First-principles data

## sylvite (muriate of potash), (001) face, thickness t = 15.6 Å
DFT (r2SCAN) results
electron affinity χ: 0.72 eV
experiment: KCl (Fm-3m): electron affinity 0.4 eV

## KRbAu2 (Fm-3m, cubic), (110) face, thickness t = 8.7 Å
r2SCAN+rVV10 results
electron affinity χ: 2.76 eV